Computed values

One impact of a neutral 15 eV Ar atom on Si(100)-(2×1):F with one F per dimer Si atom (incident along the normal, aimed at a point 0.1 Å from the highest atom, which is F, on a line that passes 0.11 Å from F 1.5 Å above the top and 0.60 Å from Si at the top, slab at 0 K, depths below the host's highest atom, negative above it) was studied in r2SCAN molecular dynamics (remark: one trajectory, not a mean), where its distance between the projectile and the closest atom at time 111.6 fs equals 3.23 angstrom, its distance between the projectile and the closest atom at time 153.6 fs equals 2.95 angstrom, its distance between the projectile and the closest atom at time 237.6 fs equals 3.01 angstrom, its distance between the projectile and the closest atom at time 279.6 fs equals 2.67 angstrom, its distance between the projectile and the closest atom at time 321.6 fs equals 2.93 angstrom and its distance between the projectile and the closest atom at time 399.6 fs equals 3.55 angstrom.
One impact of a neutral 5 eV H atom on rearranged form of amorphous SiO2 with F (normal incidence, impact parameters 0.56 Å to F (1.4 Å deep) and 0.92 Å to Si (2.3 Å deep), slab at 0 K, depth measured from the topmost host atom, positive inward) was studied in r2SCAN molecular dynamics (remark: one trajectory, not a mean; a learned potential made the glass), where its distance between the projectile and the closest atom at time 13 fs equals 1.77 angstrom, its distance between the projectile and the closest atom at time 15.3 fs equals 2.28 angstrom, its distance between the projectile and the closest atom at time 22 fs equals 2.16 angstrom, its distance between the projectile and the closest atom at time 29.2 fs equals 1.43 angstrom, its distance between the projectile and the closest atom at time 37.5 fs equals 0.93 angstrom and its distance between the projectile and the closest atom at time 46.2 fs equals 2.67 angstrom.
One impact of a neutral 25 eV Ar atom on restructured amorphous Si₃N₄ with fluorine and NH (normal incidence, impact parameters 0.33 Å to H (1.0 Å deep) and 0.78 Å to N (1.8 Å deep), slab at 0 K, depth measured from the topmost host atom, positive inward) was studied in r2SCAN molecular dynamics (remark: one trajectory, not a mean; a learned potential made the glass), where its distance between the projectile and the closest atom at time 1.2 fs equals 2.97 angstrom, its distance between the projectile and the closest atom at time 7.1 fs equals 2.33 angstrom, its distance between the projectile and the closest atom at time 13 fs equals 1.73 angstrom, its distance between the projectile and the closest atom at time 19.1 fs equals 1.45 angstrom, its distance between the projectile and the closest atom at time 23.4 fs equals 1.75 angstrom and its distance between the projectile and the closest atom at time 26.9 fs equals 1.89 angstrom.
One impact of a neutral 5 eV Cl atom on ML MoS₂ (incidence: normal, impact parameters: 1.44 Å and 1.89 Å (two first-layer S atoms), slab temperature: 0 K, depth origin: topmost host atom, positive downward) was studied in r2SCAN molecular dynamics (remark: one trajectory, not a mean), where its distance between the projectile and the closest atom at time 1.3 fs equals 3.72 angstrom, its distance between the projectile and the closest atom at time 13 fs equals 3.15 angstrom, its distance between the projectile and the closest atom at time 24.5 fs equals 2.59 angstrom, its distance between the projectile and the closest atom at time 36.6 fs equals 2.07 angstrom, its distance between the projectile and the closest atom at time 51 fs equals 1.79 angstrom and its distance between the projectile and the closest atom at time 65.5 fs equals 2.16 angstrom.
Within r2SCAN molecular dynamics, one impact of a neutral 6.8 eV Xe atom on bare Pt(111) (incident at 45° from the normal, on a line that passes 1.61 Å from Pt at the top and 0.84 Å from Pt at the top, slab at 0 K, depths below the host's highest atom, negative above it) (remark: one trajectory, not a mean) is found to have a distance between the projectile and the closest atom at time 1.3 fs of 4.46 angstrom, a distance between the projectile and the closest atom at time 24 fs of 4.07 angstrom, a distance between the projectile and the closest atom at time 44.4 fs of 3.54 angstrom, a distance between the projectile and the closest atom at time 64.9 fs of 2.98 angstrom, a distance between the projectile and the closest atom at time 85.6 fs of 2.46 angstrom and a distance between the projectile and the closest atom at time 108.6 fs of 2.19 angstrom.
Within r2SCAN molecular dynamics, one impact of a neutral 25 eV Ar atom on bare monoclinic HfO₂(1̄11) slab (incident along the normal, aimed at a point 0.1 Å from the middle of the widest gap between the top atoms, on a line that passes 0.30 Å from O 2.0 Å below the top and 1.78 Å from Hf 1.5 Å below the top, slab at 0 K, depths below the host's highest atom, negative above it) (remark: one trajectory, not a mean) is found to have a distance between the projectile and the closest atom at time 1.2 fs of 3.46 angstrom, a distance between the projectile and the closest atom at time 7.1 fs of 3.01 angstrom, a distance between the projectile and the closest atom at time 13 fs of 2.65 angstrom, a distance between the projectile and the closest atom at time 19 fs of 2.42 angstrom, a distance between the projectile and the closest atom at time 25.4 fs of 2.01 angstrom and a distance between the projectile and the closest atom at time 33.2 fs of 1.69 angstrom.
Within r2SCAN molecular dynamics, one impact of a neutral 15 eV He atom on pristine W(100) (incidence: normal, impact parameters: 1.21 Å and 1.58 Å (two first-layer W atoms), slab temperature: 0 K, depth origin: topmost host atom, positive downward) (remark: one trajectory, not a mean) is found to have a distance between the projectile and the closest atom at time 0.5 fs of 3.49 angstrom, a distance between the projectile and the closest atom at time 2.9 fs of 2.89 angstrom, a distance between the projectile and the closest atom at time 5.4 fs of 2.31 angstrom, a distance between the projectile and the closest atom at time 7.8 fs of 1.79 angstrom, a distance between the projectile and the closest atom at time 10.5 fs of 1.40 angstrom and a distance between the projectile and the closest atom at time 14 fs of 1.36 angstrom.
Within r2SCAN molecular dynamics, one impact of a neutral 14 eV Ar atom on (0001) plane of graphite (impact at 60° to the surface normal on a slab at 0 K, incoming line at perpendicular distances of 1.62 and 0.99 Å from two uppermost C atoms, depth positive below the highest host atom and negative above) (remark: one trajectory, not a mean) is found to have a distance between the projectile and the closest atom at time 51.2 fs of 2.23 angstrom, a distance between the projectile and the closest atom at time 70.5 fs of 2.65 angstrom, a distance between the projectile and the closest atom at time 89.8 fs of 2.99 angstrom, a distance between the projectile and the closest atom at time 109 fs of 3.41 angstrom and a distance between the projectile and the closest atom at time 128.2 fs of 3.68 angstrom.
Within r2SCAN molecular dynamics, one impact of a neutral 25 eV Ar atom on pristine Ru(0001) (incident perpendicular to a 0 K slab, targeted 0.1 Å from the middle of the widest opening between the top atoms, undeflected path passing 1.46 Å from one top Ru atom and 1.58 Å from another, depths positive below and negative above the uppermost host atom) (remark: one trajectory, not a mean) is found to have a distance between the projectile and the closest atom at time 1.2 fs of 4.14 angstrom, a distance between the projectile and the closest atom at time 7.1 fs of 3.54 angstrom, a distance between the projectile and the closest atom at time 13 fs of 2.96 angstrom, a distance between the projectile and the closest atom at time 19 fs of 2.42 angstrom, a distance between the projectile and the closest atom at time 25.4 fs of 1.96 angstrom and a distance between the projectile and the closest atom at time 31.5 fs of 1.73 angstrom.
One impact of a neutral 25 eV Ar atom on Si0.5Ge0.5(100)-(2×1), with one Cl on each dimer atom (incident along the normal, aimed at a point 0.1 Å from the middle of the widest gap between the top atoms, on a line that passes 1.85 Å from Ge 1.2 Å below the top and 0.23 Å from Ge 2.5 Å below the top, slab at 0 K, depths below the host's highest atom, negative above it) was studied in r2SCAN molecular dynamics (remark: one trajectory, not a mean), where its distance between the projectile and the closest atom at time 1.2 fs equals 3.72 angstrom, its distance between the projectile and the closest atom at time 7.1 fs equals 3.29 angstrom, its distance between the projectile and the closest atom at time 13 fs equals 2.94 angstrom, its distance between the projectile and the closest atom at time 19 fs equals 2.71 angstrom, its distance between the projectile and the closest atom at time 25 fs equals 2.65 angstrom and its distance between the projectile and the closest atom at time 31.1 fs equals 2.77 angstrom.
One impact of a neutral 25 eV Cl atom on bare Mo(110) (incident along the normal, on a line that passes 0.87 Å from Mo at the top and 0.84 Å from Mo 2.1 Å below the top, slab at 0 K, depths below the host's highest atom, negative above it) was studied in r2SCAN molecular dynamics (remark: one trajectory, not a mean), where its distance between the projectile and the closest atom at time 0.7 fs equals 3.52 angstrom, its distance between the projectile and the closest atom at time 5.9 fs equals 2.91 angstrom, its distance between the projectile and the closest atom at time 10.9 fs equals 2.31 angstrom, its distance between the projectile and the closest atom at time 16.1 fs equals 1.75 angstrom, its distance between the projectile and the closest atom at time 20.6 fs equals 1.52 angstrom and its distance between the projectile and the closest atom at time 24.3 fs equals 1.68 angstrom.